Simulation summary

Within DFT-r2SCAN, tetragonal Mg3Ni2Ag (P4/mmm) is found to have a volume-normalized absorption cross section of a small nanosphere in water (400–700 nm) of 19 μm²/μm³ and a volume-normalized absorption cross section of a small nanosphere in water (700–1350 nm) of 4.2 μm²/μm³.
Within DFT-r2SCAN, tetragonal MnAgZn6 (P4/mmm) is found to have a worst-axis ρ_0λ of 12.8 ×10⁻¹⁶ Ω m² and a transport spin polarization of 48 %.